Computed values

compound; space group; method; result
AlSiCN; Pmc21; DFT-r2SCAN; bulk modulus 218 GPa
Al2 Sn1 Te1; I-42d, tetragonal; derived from DFT (r2SCAN); band gap of the r2SCAN run from which G0W0 starts 1.38 eV
Ag1 As2 La1 Zn1; P2/m, monoclinic; DD-RSH-CAM with spin-orbit coupling; calculated excess of the least direct gap over the band gap by DD-RSH-CAM 0.21 eV
Li5TiAs3; C2/c; DFT-HSE06; net moment 0.00 μB per atom
Ca1 Ir3 Si2; Imma, orthorhombic; DFT-r2SCAN; net moment 0.00 μB per atom
(100) In1 S3 Sc1 surface; Fddd, orthorhombic; DFT-r2SCAN; surface energy 0.40 J/m²
LiIO4·3H2O; P63mc, hexagonal; DFT-HSE06; calculated band gap 4.38 eV
(010) Ca1 P3 Rh5 surface; Cmcm, orthorhombic; DFT-r2SCAN; work function 4.57 eV